HSE06 gives a substitutional tantalum impurity at the silver site in delafossite silver indium oxide (1 of 7 replaced) (remark: doubtful: differences from other cells or methods may come from unequal k-meshes, smearings or other settings) a largest on-site spin moment of 0.716 μ_B.
PBEsol+U predicts that VAlO3 (P21/m) (remark: not the ground state) has a largest on-site spin moment of 1.940 μ_B.
HISS predicts that the RhBaTeO₆ (11-20) surface (#149) (5.2-Å-thick slab) has a largest on-site spin moment of 0.450 μ_B.
PBEsol predicts that a substitutional molybdenum impurity at the germanium site in quartz-type germanium(IV) oxide (1 of 9 replaced) (remark: doubtful: differences from other cells or methods may come from unequal k-meshes, smearings or other settings) has a largest on-site spin moment of 0.992 μ_B.